At the PBEsol+D3(BJ) level, Sb2Ga2PAs3 [Pmm2] shows a density of states within about 0.2 eV of the Fermi level of 0.502 states/eV per atom. At the HSE level, Mg₃ZnO₄ [P3m1, trigonal] shows a calculated smallest direct gap of 3.738 eV. According to HSE, Ba2TaO4 [I4/mmm] (at 2 GPa) has a volume of 15.7 Å³ per atom. According to r²SCAN, MgZnHg4Se4Te2 [Cm] (at 2 GPa) has a longest distance from Zn to its first shell of neighbours of 2.602 Å and a change in volume of -3.755 %. At the optPBE-vdW level, Al3PAsSb [Cm] shows a mean electron mass of 0.35 electron masses. At the r2SCAN0 level, RbNa₂H₃ [Immm, orthorhombic] (+1.5% [001] uniaxial strain) shows a calculated band gap of 5.03 eV. According to r²SCAN, GaGe2P [I-42d] has a density of 4.709 g/cm³, a mean distance to the nearest neighbour of 2.402 Å, a lattice constant a of 5.594 Å, a lattice constant c of 11.09 Å and a mean distance from the P site to its 4 nearest neighbours of 2.388 Å. According to DFT-LDA, NaAg₃ZrTe₄ [P4̄3m, cubic] (remark: doubtful: it includes the strain energy of another functional's geometry) has an energy of formation of -0.43 eV per atom. According to GGA-PBEsol, MgBeGe2As4 [I-4] has a hole mass (harmonic mean over directions) of 0.159 m_e, a shear modulus (Hill average) of 34.60 GPa, a Young's modulus (Hill average) of 88.15 GPa, an elastic constant C11 of 95.00 GPa and an elastic constant C12 of 48.87 GPa. At the SevenNet-0 (machine-learned potential) level, HfZrCO [R3m] shows a volume of 12.6 Å³ per atom. At the BEEF-vdW level, LaAg₃Ga [Cm, monoclinic] shows a density of states within about 0.2 eV of the Fermi level of 0.509 states/eV per atom. At the AM05 level, Na2Ag2Cl3Br [P4/mmm] shows a mean electron mass of 0.29 electron masses. According to HSE, Ca3AlGaAs4 [C2] has a calculated band gap of 1.52 eV. At the GGA-PBEsol level, ScIr₃C [Pm3̄m, cubic] (remark: without LO-TO splitting) shows a top optical phonon of 489 cm⁻¹. According to rev-vdW-DF2, TiGeO₄ [I4̄m2, tetragonal] ((001) plane strained biaxially by +1.2%) (remark: doubtful) has a mean electron mass of 1.01 electron masses. At the BLYP level, ScLaPt₂Al₂ [P3̄m1, trigonal] (at a pressure of 12 GPa) shows a volume of 19.1 Å³ per atom.